Calculated properties

Formula, Symmetry, Theory, Net magnetic moment [μB/atom]
Zr2MoO7, P21, r²SCAN+rVV10, 0.00
MnFe, "P4/mmm, no. 123", r2SCAN, 1.25
MnFeO(PO4), "C2/c, no. 15", r²SCAN+U, 0.00
NiFe10O16, "C2221, no. 20", r²SCAN+U, 0.44